- W2MoSe6 [P-6m2]: PBEsol+DMFT largest lasting moment of a d shell in the paramagnet 0.000 μB, largest instantaneous moment of a d shell 1.755 μB
- Sr3IrC3P2N [Pm, no. 6]: DFT-HSE06 computed band gap 0.59 eV
- Mn2FeCoC4 [I-4, no. 82]: PBEsol+DMFT largest lasting moment of a d shell in the paramagnet 0.632 μB, largest instantaneous moment of a d shell 1.943 μB, mass enhancement of the quasiparticles 1.793
- HfCoGe [Pnma, no. 62], -1.2% (001) biaxial strain: DFT-PBEsol (remark: doubtful: the average over energy may be far from the value at the Fermi level itself, and can even change the other way) density of states within about 0.4 eV of the Fermi level 0.696 states/eV per atom
- C2H8MgN2O4Te2 [P21/c, no. 14], at a pressure of 8 GPa: r²SCAN+D3(BJ) (remark: doubtful) electron effective mass 1.42 electron masses
- NbCuAl [Imma]: MACE-MPA-0 (machine-learned potential) volume 14.7 Å³ per atom
- Au3AgIn3Sb2 [C222]: DFT-r2SCAN volume 24.0 Å³ per atom
- Na2CN2 [C2/m]: DFT-HSE06 shortest distance from N to its first shell of neighbours 1.232 Å, longest distance from N to its first shell of neighbours 1.232 Å